First-principles data

| formula | case | functional | remark | Ga 2p3/2 relative binding energy (substrate line set to zero) [eV] |
|---|---|---|---|---|
| bare a-InGaZnO4 | surface Ga atom (bonded to 3 O, and to Cl of the adsorbate; 1.1 Å below the adsorbate-free surface's top heavy atom) beside reacted SiCl4 (split into Cl3Si (on O and Zn) and Cl (on Ga)), coverage 0.86 per nm² | HSE06 ΔSCF on r²SCAN+rVV10 geometries | its lab check passed, but had no case like this; one small patch, and a learned potential made the glass; other products may be lower | 0.66 |